Ni4GeSb [Cmcm] / DFT (r2SCAN) / average QTAIM atomic volume of Ni 11.5 Å³ / average QTAIM atomic volume of Ge 15.1 Å³ / average QTAIM atomic volume of Sb 17.1 Å³